Calculated properties

| formula | symmetry | system | functional | remark | result |
|---|---|---|---|---|---|
| Ca$_{2}$NiZn$_{7}$ | C222 | Ag on the Zn site (site 2 of 5), 1 in 21 | r2SCAN | doubtful | ΔE$_{sub}$ 0.3 eV |
| TaMo3Se8 | Pmm2 | Cl substituting for Se (site 3 of 4), 1 in 16 | SevenNet-l3i5 (machine-learned potential) | doubtful: it includes the strain energy of another functional's geometry | ΔE$_{sub}$ 0.2 eV |
| ScPd$_{7}$As$_{2}$ | I4/mmm | - | r2SCAN | - | DOS within ~0.4 eV of E$_{F}$ 0.379 states/eV per atom |
| Hf$_{3}$Ta$_{3}$Zr$_{2}$V | R3 | - | vdW-DF3-opt1 | - | volume 19 Å^3/atom |
| Ge$_{3}$Te$_{4}$ | - | (001)-cut slab, about 12 Å thick, with Se for the outermost Te | PBEsol | doubtful | DOS within ~0.2 eV of E$_{F}$ 0.441 states/eV per atom |
| B$_{8}$P$_{6}$SbAs | Amm2 | - | PET-OMat-S (machine-learned potential) | - | Voigt–Reuss–Hill shear modulus 130.4 GPa; Hill Young's modulus E$_{H}$ 297.6 GPa; highest Γ-point phonon frequency of the simulation cell 795.0 cm^-1; mixing energy relative to B$_{4}$P$_{3}$As and B$_{4}$P$_{3}$Sb in the I-42m structure 7.145 meV atom⁻¹; Hill-averaged Poisson ratio 0.141; Vickers hardness predicted by an empirical model 19.70 GPa |
| MgTaGe | P4/nmm | - | PBEsol | - | volume 18 Å^3/atom |
| ordered In$_{0.75}$Al$_{0.25}$N | P3m1 | Pb on the In site (site 1 of 6), 1 in 18 | HSE06 | doubtful: it includes the strain energy of another functional's geometry | ΔE$_{sub}$ 2.3 eV |
| Ti$_{3}$C$_{2}$Si MAX phase | - | Ge on the C site, 1 in 16 | r2SCAN | - | ΔE$_{sub}$ 4.2 eV |
| Mg$_{3}$Hf$_{3}$Zr | P6$_{3}$/m | neutral interstitial Zr, 28-atom cell, from the pure elements | HSE06 | doubtful: it includes the strain energy of another functional's geometry | defect formation energy 2.4 eV |
| Mg$_{2}$Pb$_{5}$Se$_{7}$ | P-1 | - | r2SCAN | - | cell length a 4.198 angstrom; unit-cell parameter b 7.353 angstrom; unit-cell edge length c 12.84 angstrom |
| YNi2CuGa4 | R-3m | (10-10) surface, 4.7 Å film | HSE06 | doubtful: it includes the strain energy of another functional's geometry | specific surface energy 1.2 J/m² |